{"formula": "melt-quenched amorphous InGaZnO₄ (quench rate 3 K/ps)", "case": "O atom (bonded to 2 In and 1 Ga at 1.81 to 2.20 Å), undefected host, quenched structure no. 4", "xc": "r2SCAN", "remark": "such values missed their lab check; a learned potential made the glass", "C_Q (e²qQ/h) of ¹⁷O [MHz]": 3.60, "electric-field-gradient (EFG) asymmetry η": 0.67}
{"formula": "gas-phase ion-pair formation e⁻ + Si(NMe2)3(OiPr) → Si(NMe2)2(OiPr)⁺ + NMe2⁻ + e⁻", "xc": "ωB97M-V//ωB97X-D3(BJ)", "remark": "not checked against measurements", "thermodynamic threshold (T = 0 K) [eV]": 8.97}
{"formula": "perovskite BaZrO3", "case": "(001) film at 0% biaxial strain, space group C2/m, pseudocubic axes a ≤ b, single domain at 0 K and fixed strain", "xc": "LDA", "remark": "not checked against measurements; its symmetry isn't settled", "average static dielectric constant": 50.2, "total (electronic + ionic) out-of-plane dielectric constant": 45.7, "static ε_r (E ∥ a)": 52.4, "static ε_r along b": 52.5, "total (ionic + electronic) dielectric constant in the c direction": 45.7}
{"formula": "a-InGaZnO (In:Ga:Zn = 1:3:6)", "case": "O atom (neighbours Ga at 1.88 Å (which has 4 O), Zn at 2.02 Å (4 O), Zn at 2.03 Å (5 O), Zn at 2.05 Å (4 O)), undefected host, quenched structure no. 2, broadening width 1 eV, energies corrected to reproduce the experimental peak in ZnO", "xc": "LAK with a full core hole on r2SCAN geometries", "remark": "such values missed their lab check; a learned potential made the glass", "O K-edge onset energy (σ = 0.25 Mb) [eV]": 532.62, "O K-edge XAS intensity-weighted average energy (IWAE, 528–548 eV) [eV]": 538.80, "energy of the 1st of 3 peaks in the oxygen K-edge X-ray absorption spectrum [eV]": 534.5, "position of the 2nd of 3 oxygen K-edge absorption peaks [eV]": 536.0, "position of the 3rd of 3 oxygen K-edge X-ray absorption peaks [eV]": 546.0}
{"formula": "reaction [Cr(H₂O)₆]³⁺ + NO₃⁻ ⇌ [Cr(NO₃)(H₂O)₅]²⁺ + H₂O in aqueous solution", "case": "ligand, in any protonation state: nitrate", "xc": "PBE0-D3(BJ)/SMD//B3LYP-D4 with no outer waters", "remark": "the same calculation in ωB97M-V/SMD missed its lab check; the method's mean absolute error on like measurements is 8.8 log units", "base-10 logarithm of the binding constant K at 25 °C": 3.9}
{"formula": "SiH₂Cl₂/a-Si₂N₂O (surface groups per nm²: 1.7 NH₂, 3.4 OH, 3.4 NH)", "case": "undissociated, 0.85 molecules/nm²", "xc": "r2SCAN+rVV10", "remark": "not checked against measurements; one small patch, and a learned potential made the glass; the surface is metastable, as it has a lower form", "adsorption energy, negative when adsorption is favourable [eV]": -0.50}
{"formula": "β-trisilicon tetranitride", "sg": "P6₃/m, No. 176", "case": "H in an interstitial position paired with Al replacing Si, global-minimum configuration found for each charge state", "xc": "HSE06", "remark": "the pair may not be bound; not checked against measurements", "lowest eigenvalue of the elastic dipole tensor in charge state -2, with the Fermi level at the VBM (positive for lattice expansion) [eV]": 11.1, "middle eigenvalue of the elastic dipole tensor, charge state -2, E_F at the valence band maximum (positive for lattice expansion) [eV]": 12.7, "highest principal component of the elastic dipole tensor, P_max (charge state -2, Fermi level at the valence band maximum, positive for expansion of the host) [eV]": 19.2}
{"formula": "the reaction CHNH2* → NH2* + CH* on Si-terminated C49-TiSi2(021) (axes a < c < b)", "xc": "RPBE//rev-vdW-DF2", "forward activation barrier from the adsorbed reactant [eV]": 1.04}
{"formula": "the gas-phase reaction Hf(NHtBu)4 → Hf(NH2)(NHtBu)3 + Me2C=CH2", "xc": "transition-state theory on ωB97M-V//PBE0-D3(BJ)", "remark": "not checked against measurements", "log10 k_uni (s⁻¹) in the high-pressure limit at 200 °C": -19.0, "log10 k_uni (s⁻¹) in the high-pressure limit at 300 °C": -13.3, "log10 k_uni (s⁻¹) in the high-pressure limit at 400 °C": -9.3}
{"formula": "amorphous In-Zn oxide (In:Zn = 1:2)", "case": "Zn atom (neighbours O at 2.00, 2.01, 2.03, 2.31, 2.33 and 2.45 Å; nearest metal Zn at 2.81 Å; 4.63 Å from the defect) at an O vacancy (charge +1; the missing O was bonded to 2 In and 1 Zn; nearest metals Zn at 1.7 Å, In at 1.8 Å, In at 2.3 Å, In at 3.3 Å and Zn at 3.6 Å)", "xc": "r2SCAN", "remark": "not checked against measurements; a learned potential made the glass; the isotropic part lacks core polarization; this form is never the stable one in HSE06", "contact hyperfine coupling to the Zn-67 nucleus [MHz]": 5.3, "principal value of A(⁶⁷Zn) with the smallest magnitude [MHz]": 4.8, "zinc-67 principal hyperfine parameter A of intermediate magnitude [MHz]": 4.9, "largest-magnitude ⁶⁷Zn A-tensor principal component [MHz]": 6.2}
{"formula": "H interstitial in an amorphous Ga-Zn mixed oxide (Ga:Zn = 1:5 by moles of metal)", "case": "structure 6, 150 atoms per cell", "xc": "r2SCAN + transition-state theory", "remark": "a learned potential made the glass; the activation energy is too high, to judge by measurements", "log D (base 10, D in cm²/s) for the +1 charge state at 100 °C": -19.3, "log D (base 10, D in cm²/s) for the +1 charge state at 200 °C": -15.6, "log D (base 10, D in cm²/s) for the +1 charge state at 300 °C": -13.2, "log D (base 10, D in cm²/s) for the +1 charge state at 400 °C": -11.4}
{"formula": "aqueous-phase rupture of the Si–O linkage in Si(OH)₂F-OSi(OH)₃, a cluster mimicking SiO₂, by HF₂⁻ in the presence of NH₄⁺", "case": "extra explicit H2O: 3, etchant: 1 mol/L, preassociated, mechanism: associative", "xc": "r2SCAN-D4/SMD//B3LYP-D4", "remark": "this method missed its lab check; in ωB97M-V/SMD it lies below a neighboring minimum, so is no barrier from that side", "free energy at 25 °C of the second activated complex (2 hydrogen transfers) relative to the sum of the individual reactant free energies [kJ mol⁻¹]": 25.5}
{"formula": "O vacancy in the interface region of SiO₂ on Si(001), model 3", "case": "0.3 Å into the Si from interface 1, at a site bonded to 2 Si, Fermi level at the VBM of Si, against O2 molecules", "xc": "HISS", "remark": "one site in one model; not checked against measurements", "formation energy (q = 0) [eV]": 5.38}
{"formula": "amorphous phase of HfSiO₄", "case": "reaction Hf-O + H2 → Hf-H + H-O of one molecule with one Hf-O bond, single typical site: bond length 2.06 Å, Hf under attack with 6 O neighbors, departing O with 3 Hf neighbors and angles to the bond of 111° and 115°", "xc": "PBE0-D3(BJ) on r2SCAN+rVV10 geometries", "remark": "not checked against measurements; a learned potential made the glass; the search is unsure in glasses with a metal", "energy of the unreacted molecule adjacent to the bond vs. the isolated molecule and guest-free glass [eV]": -0.05}
{"formula": "monoclinic HfO2", "sg": "P21/c", "case": "Au on Hf's site, charge 0, spin 1/2, about C1 symmetry, nucleus: Hf with 7 O at 2.04 to 2.25 Å, 3.49 Å from the atom with the most spin", "xc": "r2SCAN on HSE06 geometries", "remark": "this charge is never the stable one; the isotropic part lacks core polarization", "isotropic component of the ¹⁷⁷Hf hyperfine tensor [MHz]": -6.47, "axial part (A∥ − A_iso)/2 of the ¹⁷⁷Hf hyperfine tensor [MHz]": 0.36}
{"formula": "aqueous-phase H₃PO₄ attack cleaving the Ge–N linkage of the Ge(OH)₃-NH₂ cluster representing an oxidized germanium nitride surface", "case": "with 3 extra explicit water molecules and 1 M etchant, via an associative route", "xc": "ωB97M-V/SMD//B3LYP-D4", "remark": "this method missed its lab check", "relative Gibbs energy of the pre-reactive complex (25 °C, separated reactants as zero) [kJ mol⁻¹]": -2.1, "Gibbs free energy of the first transition state (Ge-O bond formation) relative to the separated reactants at 25 °C [kJ mol⁻¹]": 5.0, "G_rel of the intermediate (adduct, 25 °C, separated reactants as reference) [kJ mol⁻¹]": -38.5, "free energy of the second transition state (Ge–N bond breaking) relative to the isolated reactants at 25 °C [kJ mol⁻¹]": 3.4, "Gibbs free energy change from the separated reactants to the product complex at 25 °C [kJ mol⁻¹]": -41.7}
{"formula": "reaction of the F⁻ anion with SiF₃–OSiH₃ (model compound for SiO₂) that cleaves the Si–O linkage in water", "case": "3 additional explicit water molecules, 1 M etchant, associative pathway, not the lowest path found", "xc": "LC-ωPBE-D3(BJ)/SMD//B3LYP-D4", "remark": "this method missed its lab check; rough, as a constrained structure stands in for a saddle", "ΔG‡ at 25 °C (maximum rise in G from the reactants or any prior minimum) [kJ mol⁻¹]": 51.8}
{"formula": "NH on H-precovered Ru(0001) at one monolayer, H in fcc hollows", "case": "undissociated, 0.99 molecules/nm²", "xc": "r2SCAN+rVV10", "remark": "at best metastable, as a reacted form is lower in r2SCAN+rVV10; a bond of the surface opens", "E_def(surface) [eV]": 1.05, "molecular deformation energy on adsorption [eV]": 0.02, "interaction energy of the deformed adsorbate and surface [eV]": -4.95, "dispersion component of the adsorption energy from the nonlocal correlation functional [eV]": -0.15, "ΔZPVE upon adsorption [eV]": 0.20, "harmonic wavenumber of the highest-frequency adsorbate mode [cm-1]": 3499}
{"formula": "gaseous Rh(hfac)", "case": "name: (hexafluoroacetylacetonato)rhodium", "xc": "r2SCAN-D4//ωB97X-D3(BJ)", "remark": "the singlet is spin-contaminated, so the true gap may differ much; a ground state's spin is unsure", "triplet-to-singlet electronic energy change [eV]": 0.02}
{"formula": "gas-phase reaction TaOCl3 → TaOCl2 + Cl", "xc": "a collision-limit estimate on ωB97M(2)//PBE0-D3(BJ)", "remark": "not checked against measurements", "log₁₀ of the upper-bound high-pressure-limit rate coefficient in s⁻¹ at 200 °C": -34.5, "log₁₀ of the upper-bound high-pressure-limit rate coefficient in s⁻¹ at 300 °C": -25.5, "log₁₀ of the upper-bound high-pressure-limit rate coefficient in s⁻¹ at 400 °C": -19.2}
{"formula": "a-InGaZnO (In:Ga:Zn = 1:3:2)", "case": "O atom (bonded to 1 In, 2 Ga and 1 Zn; 3.54 Å from the defect) at an O vacancy (charge 0; the missing O was bonded to 2 In, 1 Ga and 1 Zn; nearest metals In at 1.8 Å, In at 1.9 Å, Ga at 2.2 Å, Zn at 2.5 Å and Ga at 3.6 Å)", "xc": "HSE06 on r2SCAN geometries", "remark": "such values missed their lab check; a learned potential made the glass", "C_Q (e²qQ/h) of ¹⁷O [MHz]": 2.34}
{"formula": "gaseous AlH2(CO)", "case": "name: carbonyldihydridoaluminium", "xc": "ωB97M-V//ωB97X-D3(BJ)", "remark": "not checked against measurements", "electron affinity (adiabatic) [eV]": 0.93}
{"formula": "N_O defect in a-In-Ga-Zn-O with a cation ratio of In:Ga:Zn = 3:1:2", "case": "in place of an O atom that was bonded to four In atoms at 2.10, 2.18, 2.21 and 2.27 Å", "xc": "HSE06", "remark": "a learned potential made the glass; not checked against measurements, and a related check on crystals missed; the RPA puts such levels lower in energy; one site in one model; includes a lasting rearrangement of the glass", "transition level (+/-) below E_c [eV]": 0.66}
{"formula": "pristine NiAl(110)", "case": "O atom (bonded to C, and to Al of the surface) of intact adsorbed COS, surface coverage 1.08 nm⁻²", "xc": "r2SCAN on r2SCAN+rVV10 geometries", "remark": "at best metastable, as a reacted form is lower", "O Bader charge (ground state) [e]": -1.32, "final-state Bader charge of O, including the core-hole charge [e]": -0.83, "screening electrons gained by the adsorbate with the core hole (Bader count, which overstates charge transfer)": 0.76}